First-principles data

Formula; Symmetry; Case; Theory; Minimum Cl-Ti distance [angstrom]; Minimum Cl-C distance [angstrom]; Cl offset from the closest perfect-lattice C position (a vacancy) [angstrom]
titanium carbide (TiC); Fm-3m, No. 225; Cl_i, most stable site, Cl takes a site of C and pushes that atom out, Cl next to 6 Ti and 4 C, host C displaced off the lattice sites; r²SCAN; 2.36; 3.03; 0.04